| formula | case | theory | remark | principal ¹³⁹La hyperfine coupling of smallest magnitude [MHz] | intermediate-magnitude principal value of the HFC tensor A(¹³⁹La) [MHz] | largest-magnitude principal value of the ¹³⁹La hyperfine tensor [MHz] |
|---|---|---|---|---|---|---|
| A-type La2O3 | complex of oxygen-site nitrogen and oxygen-site fluorine, charge -1, spin 1/2, on the O site with 6 La at a mean 2.73 Å and the O site with 4 La at a mean 2.39 Å, about Cs symmetry, nucleus: La with 7 O at 2.31 to 2.77 Å, 3.96 Å from the atom with the most spin | HSE06 | hardly checked against measurements for such a metal; this charge is never the stable one; the defect's images may have set the spin's place; the orbital term is left out, and may be large; the isotropic part lacks core polarization | 15.5 | 15.6 | 16.7 |